3C-silicon carbide (space group F-43m), Si-site Mg, net spin moment: 3 μB for charge +1, 2 μB for charge 0; hybrid DFT (HSE06) (remark: such barriers missed their lab check, and real ones can be far lower); Marcus barrier for electron capture in charge state +1 1.54 eV; Eb (Marcus), hole capture, q = 0 0.02 eV
tetragonal BaTiO3(001) thin film (space group P4mm) with platinum (001) top and bottom electrodes shorted together, 17 cation planes thick, ending in BaO, fcc Pt strained to fit the film, abrupt single-domain model, with Ca in place of all the outermost cations at its top interface, polarized away from the top interface, reached by spontaneous reversal from the opposite polarity; HSE06 band edges on the r²SCAN+rVV10 line-up (remark: this method missed its lab check); n-type Schottky barrier with polarisation pointing away from the interface 1.31 eV; electron barrier height for polarization directed toward the interface 1.55 eV; hole barrier Φh at the interface with negative bound polarization charge 2.03 eV; hole barrier height for polarization directed toward the interface 1.79 eV
Co (cobalt) (space group P6_3/mmc), (30-31) facet, vicinal, unreconstructed, terrace plane: (10-10), terrace termination: short d12, edge termination: 2nd lowest PBEsol energy, min. CN: 6 (Co); r²SCAN+rVV10 on rescaled PBEsol geometries (remark: not checked against measurements); E_vac − EF 4.51 eV [experimental value: Co (phase not stated): work function = 5 eV (clean surface in vacuum)]
a-GaZnO (Ga:Zn = 1:2), O atom (bonded to 1 Ga and 3 Zn; 3.69 Å from the defect) at an O vacancy (charge +2; the missing O was bonded to 4 Zn; nearest metals Zn at 2.4 Å, Zn at 2.5 Å, Zn at 2.7 Å, Zn at 2.8 Å and Zn at 3.2 Å); DFT (r2SCAN) (remark: such values missed their lab check; a learned potential made the glass); nuclear quadrupole coupling constant C_Q of ¹⁷O 2.59 MHz; quadrupolar asymmetry parameter ηQ 0.62
RhF6 + HCOOH → Rh(HCOO)F5 + HF (gas-phase protonolysis); CCSD(T)//ωB97X-D3(BJ) (remark: the same calculation in ωB97M-V missed its lab check on transition metals' reaction enthalpies; a species has a lower, rearranged form); ΔH_rxn at 298 K -64.5 kJ mol⁻¹
BH2 adsorbed on Ir(111) precovered with 7.8 Cl per nm², 1.03 nm² cell; rev-vdW-DF2 (remark: the layer rearranges into a higher form than its reference, and a lower one may exist; an adsorbed state may be short-lived; the search may have missed a lower arrangement of the layer); shortest adsorbate-to-substrate B–Ir bond distance 2.11 angstrom; shortest adsorbate-to-substrate H–Ir bond distance 1.65 angstrom; longest intra-adsorbate B-H bond length 1.49 angstrom
amorphous Ga2O3, O atom (bonded to 2 Ga; to 3 Ga without the defect; 1.52 Å from the defect) at interstitial H (charge +1; as a hydroxyl; nearest metals Ga at 2.3 Å, Ga at 2.3 Å, Ga at 2.5 Å, Ga at 2.5 Å and Ga at 3.1 Å); DFT (r2SCAN) (remark: not checked against measurements; a learned potential made the glass; without the cell's charged background, about 0.2 eV higher per unit of positive charge; with the core hole its sign may differ); initial-state O 1s core-level binding energy shift relative to the O average in the defect-free film -0.41 eV; initial-state contribution to the O 1s binding energy shift, referenced to the same atom with no defect present 0.26 eV
amorphous InGaZnO_x (In/Ga/Zn molar ratio 1/1/2), Zn atom (bonded to 5 O; 3.20 Å from the defect) at an O vacancy with one H 2.2 Å away (charge -1; as H on metal; the missing O was bonded to 2 Ga and 1 Zn; the metals nearest to the vacant site are Ga at 1.6 Å, Zn at 1.7 Å, Ga at 2.7 Å, Zn at 3.1 Å and Zn at 3.2 Å); DFT (r2SCAN) (remark: such values missed their lab check; a learned potential made the glass; metals trap two of the electrons, and in HSE06 such forms are almost never as stable as charge +1; includes a lasting rearrangement of the glass; the sign means little, as η is near 1); nuclear quadrupole coupling constant C_Q of ⁶⁷Zn -30.0 MHz; quadrupolar asymmetry parameter ηQ 0.98
Ta (tantalum) (space group Im-3m), Ar bound to a monovacancy; RPBE on rescaled r²SCAN geometries (remark: not checked against measurements); log₁₀(N_vac/N_host) for a trapped Ar fraction of 0.5 at T = 100 °C -62.2; log₁₀(N_vac/N_host) for a trapped Ar fraction of 0.5 at T = 400 °C -34.9; log₁₀(N_vac/N_host) for a trapped Ar fraction of 0.5 at T = 800 °C -22.3
homogeneous gas reaction in which SiHBr3 and SiH4 swap ligands to yield SiH2Br2 and SiH3Br; r²SCAN-D4//ωB97X-D3(BJ) (remark: not checked against measurements); ΔH_rxn at 298 K 3.1 kJ mol⁻¹
Al3Ir (space group P63/mmc), free-standing 1.93 nm thick (0001) film, 15 atomic layers, both faces Al-terminated and cut 1.32 Å above the next Al/Ir layer, 300 K, current along [1-100]; PBEsol on rescaled r²SCAN geometries (remark: not checked against measurements); ballistic conductance per unit width G/W 8.83 G₀/nm; ballistic conductance per unit area 0.354 ×10¹⁵ S/m²; (G_bal/A)/(G_bal/A)_bulk 1.34; fraction of bulk conductivity at the same constant scattering time 1.37; percentage of ballistic conductance carried by majority-spin electrons 62 %
IrSi (space group Pnma), interstitial I, I takes a site of Si and pushes that atom out, under 1 bar each of HI and H2, if no compound forms; r²SCAN+rVV10 on rescaled r²SCAN geometries (remark: not checked against measurements; the lowest interstitial has a host atom off its site, which may take a high barrier to reach; the small cell strains the interstitial, raising its energy); log10 of the equilibrium concentration of dissolved I in atoms per host atom at 100 °C -83.9; log10 of the equilibrium concentration of dissolved I in atoms per host atom at 400 °C -48.9; log10 of the equilibrium concentration of dissolved I in atoms per host atom at 800 °C -32.5
solid La(bipy)(hfac)3, hypothetical P-1 molecular crystal with the packing of its Tb counterpart, primitive cell with Z = 4, disorder represented by an ordered model; PBE0-D4//rev-vdW-DF2 (remark: the same calculation in rev-vdW-DF2 missed its lab check on differences between like compounds); magnitude of the static lattice energy (vibrations neglected) 152.8 kJ mol⁻¹; sublimation enthalpy at 298 K from the static energy with a −2RT correction 147.8 kJ mol⁻¹; DFT-D4 dispersion term in the electronic sublimation energy 178.1 kJ mol⁻¹
neutral 180° domain wall in SnS-type monolayer SnGeTe2 with Ge and Te on top and Sn and Te at the bottom, started on a row with a lower metal, two walls per 10 cells; r²SCAN+rVV10 (remark: not checked against measurements; the wall may be at a saddle, and functionals differ widely); domain wall energy (negative if stripe domains are favored) 63.45 meV/Å; domain-wall width estimated from the steepest between-row gradient 5.7 angstrom; ratio of the peak polar displacement between domain walls to that of the monodomain layer 0.99
NbAl3 (niobium trialuminide) (space group I4/mmm), D0₂₂ lattice compressed along [100] under uniaxial stress, transverse and shear stresses relaxed; DFT (r2SCAN); (V − V0)/V0 at 0.8% strain in compression -0.4 %; (V − V0)/V0 at 2% strain in compression -1.0 %; (V − V0)/V0 at 4% strain in compression -2.0 %; (V − V0)/V0 at 6% strain in compression -2.9 %; (V − V0)/V0 at 8% strain in compression -3.6 %; (V − V0)/V0 at 10% strain in compression -4.1 %
Re 6-mer on Si(111) with a complete CH3 termination of one CH3 on every top Si atom, lowest-lying isomer found, unreacted with the support; r²SCAN+rVV10 (remark: this method missed its lab check; rests on an intact structure that is metastable against reacting with the surface); average adatom–adatom binding energy per atom of the cluster, isolated-adatom reference (positive = attractive) 4.11 eV; detachment energy of one atom to an isolated adatom 7.38 eV; binding energy relative to separate adsorbed clusters of 4 and 2 atoms (positive if bound) 8.94 eV; binding energy relative to separate adsorbed clusters of 3 and 3 atoms (positive if bound) 10.30 eV